DFT results

c-indium oxide, Mo<sub>In</sub>–Al<sub>In</sub> complex, charge +2, spin 1/2, on the In site with 6 O at a mean 2.18 Å and the In site with 6 O at a mean 2.19 Å, about C1 symmetry, nucleus: In with 6 O at 2.11 to 2.27 Å, 3.34 Å from the atom with the most spin
functional: DD-PBE0 on HSE06 geometries
remark: the isotropic part lacks core polarization
isotropic ¹¹⁵In hyperfine coupling a: 225 MHz
axial ¹¹⁵In hyperfine coupling b (A∥ = a + 2b): 4.58 MHz